First-principles data

* wurtzite AlN with Lu on 8.33% of the cation sites, (0001) film at 0% biaxial strain, one quasi-random Al44Lu4N48 cell, uniform polarization reversal through the layered hexagonal structure: r2SCAN+rVV10 (remark: not checked against measurements) switching barrier 402.0 meV per formula unit, energy of the reversed state relative to the start, with the dopants left in place 0.3 meV per formula unit, spontaneous polarization (half the charge switched along c) 128.2 μC/cm²
* wurtzite ZnO doped with 33.3% Mg on the cation sites, ε = +1% (biaxial), (0001) film, Zn$_{32}$Mg$_{16}$O$_{48}$ SQS supercell, collective wurtzite-to-wurtzite inversion via the layered-hexagonal geometry: r2SCAN (remark: not checked against measurements) switching barrier 151.7 meV per formula unit, energy of the reversed state relative to the start, with the dopants left in place -0.1 meV per formula unit
* Pca2₁ ZrO$_2$ with 3.12% Ba on cation sites, compensated by vacancies on 1.56% of O sites, (111)-oriented film at -2% epitaxial strain, biaxial, one Zr$_{31}$BaO$_{63}$ special quasirandom structure, uniform switching through the Pbcm phase, oxygen ions passing through the cation planes: LDA (remark: not checked against measurements) switching barrier 109.8 meV per formula unit, energy of the reversed state relative to the start, with the dopants left in place -5.8 meV per formula unit, spontaneous polarization (half the charge switched along c) 60.7 μC/cm²
* polar orthorhombic (Pca21) Hf0.5Zr0.5O2 with Ce on 6.25% of the cation sites, (111) film at +3% biaxial strain, one quasi-random Hf15Zr15Ce2O64 cell, uniform polarization reversal with the polar and spacer layers swapping roles: PBEsol (remark: not checked against measurements) switching barrier 50.0 meV per formula unit, energy of the reversed state relative to the start, with the dopants left in place 0.4 meV per formula unit, spontaneous polarization (half the charge switched along c) 42.6 μC/cm²
* Pca2₁ Hf$_{0.5}$Zr$_{0.5}$O$_2$ with 6.25% Sc on cation sites, compensated by vacancies on 1.56% of O sites, (111) epitaxial film, biaxial strain of 0%, alloy modelled by one Hf$_{15}$Zr$_{15}$Sc$_2$O$_{63}$ SQS, spatially uniform switching via a tetragonal structure: r2SCAN (remark: not checked against measurements) switching barrier 48.6 meV per formula unit, energy of the reversed state relative to the start, with the dopants left in place 6.4 meV per formula unit, spontaneous polarization (half the charge switched along c) 48.4 μC/cm²
* wurtzite Al$_{0.75}$Sc$_{0.25}$N doped with 8.33% Lu on the cation sites, unstressed, one Al$_{32}$Sc$_{12}$Lu$_4$N$_{48}$ SQS, +P to −P along the lowest unconstrained path located, 48 f.u. switched: PBEsol (remark: not checked against measurements) switching barrier 62.0 meV per formula unit
* (Li, In)-codoped w-ZnO with Li on 4.17% and In on 4.17% of cation sites, zero stress, single Zn$_{44}$Li$_2$In$_2$O$_{48}$ SQS, homogeneous polarization switching via the nonpolar h-BN-like phase: PBEsol (remark: not checked against measurements) switching barrier 102.4 meV per formula unit, energy of the reversed state relative to the start, with the dopants left in place 0.6 meV per formula unit, spontaneous polarization (half the charge switched along c) 84.3 μC/cm²
* polar orthorhombic (Pca21) Hf0.5Zr0.5O2 with Ce on 18.8% of the cation sites, stress-free, one quasi-random Hf13Zr13Ce6O64 cell, uniform polarization reversal with the polar and spacer layers swapping roles: PBEsol (remark: not checked against measurements) switching barrier 21.9 meV per formula unit, energy of the reversed state relative to the start, with the dopants left in place 2.0 meV per formula unit, spontaneous polarization (half the charge switched along c) 44.7 μC/cm²